crystal & symmetry & system & theory & remark & result \\
\hline
BaSrPtO3 & C2/m & - & PBEsol & - & calculated direct gap Eg,dir 0.738 eV \\
Mg2VO4 & Fd-3m & - & MACE-MPA-0 (machine-learned potential) & - & G_VRH 74.23 GPa; aggregate Young's modulus Y (VRH) 192.1 GPa; second-order elastic constant C11 232.7 GPa; second-order elastic constant C12 117.0 GPa; second-order elastic constant C44 87.71 GPa; ν_VRH 0.294 \\
TaNi8 & I4/mmm & - & PBEsol & - & mean density of states in a window of roughly ±0.4 eV centred on EF 1.306 states/eV per atom; spin polarization near the Fermi level -11.08 %; maximum atom-resolved spin moment 0.140 μ_B \\
Mg2HgZn2Se5 & I-4m2 & - & PBEsol & - & directional harmonic mean hole mass ⟨1/mh*⟩⁻¹ 0.297 m0; G_VRH 18.89 GPa; aggregate Young's modulus Y (VRH) 50.81 GPa; second-order elastic constant C11 86.06 GPa; second-order elastic constant C12 29.86 GPa \\
Ta3NbCo8Al4 & Pm-3m & - & LAK & - & mean density of states in a window of roughly ±0.4 eV centred on EF 0.217 states/eV per atom; spin polarization near the Fermi level 92.68 %; maximum atom-resolved spin moment 1.268 μ_B \\
MnRhCl6 & C2 & sheet, 1 layer & LDA & doubtful: it includes the strain energy of another functional's geometry & E_form -0.91 eV atom⁻¹ \\
MnZrS3 & P21/m & - & HLE17 & - & net magnetic moment μ 1.00 μB per atom \\
SnSe2 & - & substitutional Bi impurity at the Se site in a sheet, 1 in 24 & PBEsol & doubtful & electron work function 5.47 eV \\
Cd5ZnSe4Te2 & Cm & neutral Te monovacancy (next to 2 Cd and 2 Zn), 36-atom cell, from the pure elements & PET-OMat-S (machine-learned potential) & - & defect formation enthalpy ΔHf 2.35 eV \\
RhCo & P4mm & - & PBEsol & - & net magnetic moment μ 0.90 μB per atom \\
Ta6Ru7(10-11) surface & R-3m & 8.7 Å film & HSE06 & - & mean density of states in a window of roughly ±0.2 eV centred on EF 0.563 states/eV per atom \\
Ga3BN2P2 & P3m1 & neutral Ga vacancy (site 2 of 3), 32-atom cell & TASK & - & mean density of states in a window of roughly ±0.4 eV centred on EF 0.126 states/eV per atom \\
LaZnAl & P4/nmm & In substituting for Al, 1 in 8 & r2SCAN & - & lattice parameter a 4.373 Å; unit-cell edge length c 7.489 Å; ⟨dNN⟩ (dopant site, 4-fold coordination) 2.775 Å; volume change per atom 1.408 % \\
MnCu3Al6 & P3m1 & - & MACE-MPA-0 (machine-learned potential) & without LO-TO splitting & highest phonon wavenumber at q = 0 (without LO–TO splitting) 333 cm-1 \\
Pb2Cd6Se5Te3 & P1 & - & HSE06 & - & calculated largest Eg near the Fermi energy 1.493 eV; calculated energy of the lowest unoccupied state relative to the highest occupied state 1.493 eV \\
BaFe2C2 & I4/mmm & substitutional Al impurity at the Fe site, 1 in 10 & SOGGA11 & - & mean density of states in a window of roughly ±0.4 eV centred on EF 0.677 states/eV per atom \\